{"compound": "Ca₂PdIn₆", "space_group": "No. 164", "method": "r2SCAN", "average Bader volume of Ca [Å³]": 15.7, "average Bader volume of Pd [Å³]": 24.1, "average Bader volume of In [Å³]": 28.0}
{"compound": "RbSnSe₂S", "space_group": "No. 2", "method": "r²SCAN+rVV10", "stiffness coefficient c24 [GPa]": 5.2, "stiffness coefficient c25 [GPa]": -2.5, "stiffness coefficient c26 [GPa]": -2.8, "stiffness coefficient c34 [GPa]": -2.0, "stiffness coefficient c35 [GPa]": 3.3, "stiffness coefficient c36 [GPa]": 2.0}
{"compound": "AuGe₂", "space_group": "No. 58", "method": "r2SCAN", "stiffness coefficient c11 [GPa]": 123, "stiffness coefficient c12 [GPa]": 60.5, "stiffness coefficient c13 [GPa]": 105, "stiffness coefficient c22 [GPa]": 215, "stiffness coefficient c23 [GPa]": 51.0, "stiffness coefficient c33 [GPa]": 95.2}
{"compound": "LaY₃Al₄", "space_group": "No. 123", "method": "r2SCAN", "density of states at the Fermi level [per eV per atom]": 0.33}
{"compound": "PbPaF₆", "space_group": "No. 225", "method": "r2SCAN", "protactinium site moment [μB]": 0.80}
{"compound": "TlAgPuCl₅", "space_group": "No. 15", "method": "r²SCAN+U", "plutonium site moment [μB]": 4.71}
{"compound": "Sn₄Sb₂TeSe", "space_group": "No. 42", "method": "r²SCAN+rVV10", "selenium 4p density of states at the Fermi energy per eV per selenium atom": 0.18}
{"compound": "CuMn3O8", "space_group": "R-3m", "method": "r²SCAN+U", "Cu 3d orbital occupancy per atom": 8.9, "DOS-weighted average of E − EF over occupied Cu 3d states [eV]": -4.89, "Mn 3d orbital occupancy per atom": 4.8, "DOS-weighted average of E − EF over occupied Mn 3d states [eV]": -3.91, "O 2p orbital occupancy per atom": 4.8, "DOS-weighted average of E − EF over occupied O 2p states [eV]": -2.94}